Computed values

- bare Ru(0001), reaction C6H9* + H2 → BuCCH + H* at a full inhibitor layer of 1-hexyne (bound by BuCCH → C6H9* + ½ H2; 6.3 per nm²), 1.57 nm² cell: rev-vdW-DF2//r2SCAN+rVV10 (remark: r2SCAN+rVV10 missed its lab check on layers' densities and losses; a higher saddle may lie on the way; a lower path may exist) activation barrier (from the adsorbed state) 1.34 eV, transition-state energy (relative to the separated reactants) 1.29 eV
- a-SiO₂ slab with 4.1 surface OH per nm², hydridodimethylaluminium adsorbed on a full inhibitor layer of (dimethylamino)trimethylsilane (bound by SiMe3(NMe2) + H* → SiC3H9* + C2H7N; 2.8 per nm²), less one molecule per cell,, A = 1.45 nm² per cell: transition-state theory on r2SCAN+rVV10 (remark: not checked against measurements; one patch of a glass that a learned potential made; the slab has a lower form; with estimated vibrations) Arrhenius activation energy of molecular desorption (250 °C) 0.94 eV, log10 of the prefactor of molecular desorption in s⁻¹ (250 °C) 18.9, log10 of the rate constant of molecular desorption in s⁻¹ (150 °C) 7.7, log10 of the rate constant of molecular desorption in s⁻¹ (250 °C) 9.9, log10 of the rate constant of molecular desorption in s⁻¹ (350 °C) 11.3
- clean (111) facet of Ir, reaction [C4H9S]* + MoO2Cl2 → Cl* + [C4H9S]MoO2Cl at a full inhibitor layer of butanethiol (bound by BuSH → C4H9S* + ½ H2; 5.7 per nm²), less one molecule per cell,, A = 1.59 nm² per cell: optB88-vdW//r2SCAN+rVV10 (remark: not checked against measurements; from a constrained structure, not a true saddle; the products lie above the transition state; the top may be a constrained point on the way into the layer) transition-state energy (relative to the separated reactants) -0.65 eV
- clean (111) facet of Cu, reaction [C4H9S]* + TiBr4 → Br* + [C4H9S]TiBr3 at a full inhibitor layer of butanethiol (bound by BuSH → C4H9S* + ½ H2; 6.1 per nm²), less one molecule per cell,, 1.48 nm² supercell, gas pressure 10 Pa: transition-state theory on rev-vdW-DF2//r2SCAN+rVV10 (remark: not checked against measurements; from a constrained structure, not a true saddle; the top may be a constrained point on the way into the layer; with estimated vibrations) Arrhenius activation energy of the reaction from the adsorbed state (400 °C) 1.39 eV, log10 of the rate constant of the reaction from the adsorbed state in s⁻¹ (400 °C) 2.7, log10 of the reaction probability per collision (400 °C) -9.8
- a-HfO₂ slab with 6.7 surface OH per nm², reaction C4H7O2* + H2O → nPrCOOH + OH* at a full inhibitor layer of butanoic acid (bound by nPrCOOH + OH* → C4H7O2* + H2O; 5.0 per nm²), 1.19 nm² supercell, gas pressure 10 Pa: transition-state theory on ωB97M-V//r2SCAN+rVV10 (remark: r2SCAN+rVV10 missed its lab check on layers' densities and losses; one patch of a glass that a learned potential made; the products lie above the transition state; the saddle covers only an earlier part of the step; the saddle may be that of another motion; the top comes before the co-reactant splits; with estimated vibrations) log10 of the reaction probability per collision (250 °C) -10.5
- clean TiN (100) facet, reaction C4H7O* + H2 → butanal + H* at a full inhibitor layer of butanal (bound by butanal → C4H7O* + ½ H2; 5.6 per nm²), 1.78 nm² supercell, gas pressure 10 Pa: transition-state theory on optB88-vdW//r2SCAN+rVV10 (remark: r2SCAN+rVV10 missed its lab check on layers' densities and losses) Arrhenius activation energy of the reaction from the adsorbed state (250 °C) 0.74 eV, log10 of the rate constant of the reaction from the adsorbed state in s⁻¹ (250 °C) 5.4, log10 of the reverse rate constant in s⁻¹ (250 °C) 11.9, Arrhenius activation energy of desorption of the gaseous product (250 °C) 1.12 eV, log10 of the rate constant of desorption of the gaseous product in s⁻¹ (250 °C) 8.2, log10 of the reaction probability per collision (250 °C) -13.6
- clean (0001) facet of Co, reaction Ru(EtCp)2 → Ru(EtCp)* + EtCp* (Ru(EtCp)2 = bis(ethylcyclopentadienyl)ruthenium) at a full inhibitor layer of trimethoxy(propyl)silane (bound by Si(nPr)(OMe)3 → SiC6H15O3* + ½ H2; 1.4 per nm²), less one molecule per cell,, A = 1.47 nm² per cell: r2SCAN+rVV10 (remark: not checked against measurements) reaction energy (from the separated reactants to the adsorbed products) -1.86 eV
- clean (010) surface of orthorhombic NiSi (Pnma, b < a and b < c), reaction Mo(CO)6 → MoC5O5* + CO*, 1.13 nm² supercell, gas pressure 10 Pa: transition-state theory on rev-vdW-DF2//r2SCAN+rVV10 (remark: this method missed its lab check on sticking probabilities; the product can fall back, so it assumes a further step that takes 1 s; the slab has a lower form) log10 of the net rate per site in s⁻¹, ignoring competing reactions (150 °C) -0.1, log10 of the net rate per site in s⁻¹, ignoring competing reactions (250 °C) -0.2, log10 of the net rate per site in s⁻¹, ignoring competing reactions (350 °C) -0.4, log10 of the net rate per site in s⁻¹, ignoring competing reactions (450 °C) -1.8
- clean (110) facet of W, reaction MoF6 → MoF5* + F* at a full inhibitor layer of butanethiol (bound by BuSH → C4H9S* + ½ H2; 6.1 per nm²), A = 1.48 nm² per cell: rev-vdW-DF2//r2SCAN+rVV10 (remark: not checked against measurements; from a constrained structure, not a true saddle; other bonds change too; the inhibitors move aside, over an unknown barrier; the top may be a constrained point on the way into the layer) transition-state energy (relative to the separated reactants) 0.94 eV, shift of the transition-state energy by the inhibitor (inhibited less uninhibited surface, each at its best site) 3.55 eV
- hydroxylated wurtzite ZnO(0001) (5.6 bridging OH/nm²), reaction HfCl4 → HfCl3* + Cl* at a full inhibitor layer of (dimethylamino)trimethylsilane (bound by SiMe3(NMe2) + H* → SiC3H9* + C2H7N; 2.8 per nm²), less one molecule per cell,, A = 1.44 nm² per cell: rev-vdW-DF2//r2SCAN+rVV10 (remark: not checked against measurements; the polar slab has an unscreened field) transition-state energy (relative to the separated reactants) -2.70 eV, activation barrier (from the adsorbed state) 0.46 eV, reaction energy (from the separated reactants to the adsorbed products) -2.82 eV
- Si(100) (2×1) reconstructed surface with every dimer atom capped by one H, reaction MoOCl4 → MoOCl3* + Cl* (opening one of the surface's Si-Si bonds), 1.18 nm² supercell, gas pressure 10 Pa: transition-state theory on HSE06-D3(BJ)//r2SCAN+rVV10 (remark: r2SCAN+rVV10 missed its lab check on sticking probabilities; a higher saddle may lie on the way; a spin crossing wasn't calculated; an electron probably moves on adsorption; an unconfirmed saddle; from a constrained structure, not a true saddle; its electronic state is in doubt; the path was followed in a higher electronic state) log10 of the rate constant of the reaction from the adsorbed state in s⁻¹ (250 °C) 6.3
- amorphous Al2O3 with 7.2 OH per nm², reaction [C2H5S2]* + MoCl5 → Cl* + [C2H5S2]MoCl4 at a full inhibitor layer of 1,2-ethanedithiol (bound by ethanedithiol + OH* → C2H5S2* + H2O; 2.7 per nm²), 1.11 nm² cell: rev-vdW-DF2//r2SCAN+rVV10 (remark: not checked against measurements; an unconfirmed saddle; one patch of a glass that a learned potential made; the slab has a lower form) transition-state energy (relative to the separated reactants) -1.01 eV, activation barrier (from the adsorbed state) 0.23 eV
- bare c-TaN(100) (distorted), reaction [C4H9O3P]H* + MoCl5 → [C4H9O3P]MoCl4* + HCl at a full inhibitor layer of butylphosphonic acid (bound by BuPO3H2 → PC4H10O3* + ½ H2; 5.2 per nm²), 1.54 nm² supercell, gas pressure 10 Pa: transition-state theory on r2SCAN+rVV10 (remark: not checked against measurements; each molecule is taken to wait as the bound ion; the ideal slab's distortion is peculiar to this cell; with estimated vibrations) log10 of the reverse rate constant in s⁻¹ (400 °C) 12.6, log10 of the reaction probability per collision (400 °C) -11.0
- native cobalt oxide, modelled as wurtzite CoO(0001) with 5.7 bridging OH/nm², reaction [C6H6N]* + Ru(EtCp)2 → EtCp* + [C6H6N]Ru(EtCp) (Ru(EtCp)2 = bis(ethylcyclopentadienyl)ruthenium) at a full inhibitor layer of aniline (bound by aniline + OH* → C6H6N* + H2O; 3.6 per nm²), less one molecule per cell,, 1.40 nm² supercell, gas pressure 10 Pa: transition-state theory on HSE06-D3(BJ)//r2SCAN+rVV10 (remark: not checked against measurements; from a constrained structure, not a true saddle; with estimated vibrations) log10 of the net rate per site in s⁻¹, ignoring competing reactions (150 °C) -32.0, log10 of the net rate per site in s⁻¹, ignoring competing reactions (250 °C) -25.3, log10 of the net rate per site in s⁻¹, ignoring competing reactions (350 °C) -20.9
- hydroxylated m-ZrO₂(1̄11) slab carrying 4.5 bridging OH per nm², reaction [C2H5O]* + MoCl5 → Cl* + [C2H5O]MoCl4 at a full inhibitor layer of ethanol (bound by EtOH + OH* → C2H5O* + H2O; 4.5 per nm²), less one molecule per cell,, A = 1.33 nm² per cell: HSE06-D3(BJ)//r2SCAN+rVV10 (remark: not checked against measurements) reaction energy (from the separated reactants to the separated products) -0.89 eV
- O-precovered Mo(110) (θ = 0.5 ML, threefold hollows, 2×1 structure), reaction [C4H9S]* + HfCl4 → Cl* + [C4H9S]HfCl3 at a full inhibitor layer of butanethiol (bound by BuSH → C4H9S* + ½ H2; 5.0 per nm²), A = 1.82 nm² per cell: rev-vdW-DF2//r2SCAN+rVV10 (remark: not checked against measurements; from a constrained structure, not a true saddle; the products lie above the transition state; the top may be a constrained point on the way into the layer) transition-state energy (relative to the separated reactants) 1.01 eV